{"compound": "tetragonal Sr2TiCoO6 (strontium titanium cobalt oxide)", "space_group": "P4/mmm", "method": "DFT-LDA", "remark": "doubtful: it includes the strain energy of another functional's geometry", "formation energy per atom [eV per atom]": -3.05}
{"compound": "monoclinic Li5TaO5 (lithium tantalum oxide)", "space_group": "C2/m", "method": "DFT (PBE)", "lattice constant a [Å]": 9.820, "unit-cell edge length b [Å]": 4.024, "c [Å]": 5.847, "volumetric mass density [g cm⁻³]": 4.486, "average nearest-neighbour interatomic distance [Å]": 1.974, "β (conventional cell) [°]": 108.7}
{"compound": "tetragonal VNaO2S", "space_group": "P4/mmm", "system": "in the unit cell of NaTaO2S", "method": "WC", "remark": "doubtful", "density of electronic states g(E) within roughly 0.2 eV on either side of the Fermi level [states/eV per atom]": 0.161}
{"compound": "monoclinic Zr3Si3N8", "space_group": "C2", "method": "DFT (PBE)", "conduction-band effective mass [m_0]": 0.65}
{"compound": "rhombohedral Al4HfZrC5 (aluminum hafnium zirconium carbide)", "space_group": "R3m", "method": "PET-OMAD-S (machine-learned potential)", "mean atomic volume [Å3/atom]": 11.8}
{"compound": "rhombohedral Ta2SiS2", "space_group": "R-3m", "system": "ε_biax = -1.5% in the (0001) plane, all other strains zero", "method": "DFT (PBE)", "density of electronic states g(E) within roughly 0.2 eV on either side of the Fermi level [states/eV per atom]": 0.387}
{"compound": "cubic CdO (cadmium monoxide)", "space_group": "F-43m", "system": "(001) plane strained biaxially by -0.75%", "method": "PBEsol0", "calculated lowest direct bandgap [eV]": 1.571, "measured": "unstrained CdO (rock salt, Fm-3m): smallest direct gap = 2.3 eV"}
{"compound": "paraelectric lithium metaniobate", "space_group": "R-3c", "method": "mBJ", "calculated E_gap [eV]": 3.31, "measured": "LiNbO3 (R3c): optical gap = 3.9 eV (single crystal, 298 K, approximate, absorption edge near 320 nm, undoped, unreduced)"}